Simulation summary

With LAK on r2SCAN geometries, we obtain for an O atom (bonded to 3 In and 1 Ga at 1.97 to 2.31 Å) in a-InGaZnO4 obtained at a quenching rate of 3 K ps⁻¹ (sample 2, generated by quenching, no defect introduced) (remark: such values missed their lab check; a learned potential made the glass) a C_Q (e²qQ/h) of ¹⁷O of -2.16 MHz.